Within transition-state theory on rev-vdW-DF2//r2SCAN+rVV10, the reaction MoO2(acac)2 → C10H13MoO6* + H* (by C-H scission; MoO2(acac)2 = bis(acetylacetonato)dioxomolybdenum) at a full inhibitor layer of (dimethylamino)trimethylsilane (bound by SiMe3(NMe2) → SiC5H14N* + ½ H2; 2.0 per nm²) on bare Mo(110) surface (1.54 nm² supercell, gas pressure 10 Pa) (remark: not checked against measurements; a higher saddle may lie on the way; an unconfirmed saddle; the inhibitors move aside, over an unknown barrier; with estimated vibrations) is found to have an activation energy for reaction out of the adsorbed state from the Arrhenius equation at 250 °C of 0.28 eV, a base-10 logarithm of the unimolecular rate constant from the adsorbed state in s⁻¹ at 250 °C of 10.4, a log10(k_rev/s⁻¹) at 250 °C of -6.1 and a log10 of the reactive sticking coefficient at 250 °C of 0.0.
The reaction [C8H17O3P]H* + RuO4 → [C8H17O3P]ORuO2(OH)* at a full inhibitor layer of octylphosphonic acid (bound by OctPO3H2 + OH* → PC8H18O3* + H2O; 4.1 per nm²), less one molecule per cell, on amorphous SiO2 with 4.1 OH/nm² (1.45 nm² supercell, gas pressure 10 Pa) was studied in transition-state theory on r2SCAN+rVV10 (remark: not checked against measurements; an unconfirmed saddle; one patch of a glass that a learned potential made; the reference layer relaxed to a lower form; the slab has a lower form; with estimated vibrations), where its activation energy for reaction out of the adsorbed state from the Arrhenius equation at 250 °C equals 1.21 eV, its log10(A / s⁻¹) for the reaction from the adsorbed state at 250 °C equals 12.1, its base-10 logarithm of the unimolecular rate constant from the adsorbed state in s⁻¹ at 250 °C equals 0.4, its log10(k_rev/s⁻¹) at 250 °C equals -3.9 and its log10 of the reactive sticking coefficient at 250 °C equals -10.2.
The reaction N-H* + Ru(EtCp)2 → N-Ru(EtCp)* + EtCpH (Ru(EtCp)2 = bis(ethylcyclopentadienyl)ruthenium) at a full inhibitor layer of butanoic acid (bound by nPrCOOH + NH2* → C4H7O2* + NH3; 4.3 per nm²) on amorphous Si3N4 with 4.3 NH2 and 4.3 NH per nm² (1.16 nm² cell, gas at 10 Pa) was studied in transition-state theory on rev-vdW-DF2//r2SCAN+rVV10 (remark: not checked against measurements; from a constrained structure, not a true saddle; its edge-sharing tetrahedra may be unusually reactive; one patch of a glass that a learned potential made; the slab has a lower form; with estimated vibrations), where its activation energy for reaction out of the adsorbed state from the Arrhenius equation at 250 °C equals 6.19 eV, its base-10 logarithm of the unimolecular rate constant from the adsorbed state in s⁻¹ at 250 °C equals -46.7 and its log10 of the reactive sticking coefficient at 250 °C equals -58.9.
Within transition-state theory on optB88-vdW//r2SCAN+rVV10, the reaction [C4H9S]* + AlCl3 → Cl* + [C4H9S]AlCl2 at a full inhibitor layer of butanethiol (bound by BuSH → C4H9S* + ½ H2; 5.7 per nm²) on bare Ru(0001) surface (1.57 nm² supercell, gas pressure 10 Pa) (remark: not checked against measurements; from a constrained structure, not a true saddle; the top may be a constrained point on the way into the layer; with estimated vibrations) is found to have an activation energy for reaction out of the adsorbed state from the Arrhenius equation at 250 °C of 2.21 eV, a base-10 logarithm of the unimolecular rate constant from the adsorbed state in s⁻¹ at 250 °C of -7.8, a log10(k_rev/s⁻¹) at 250 °C of 6.5 and a log10 of the reactive sticking coefficient at 250 °C of -20.3.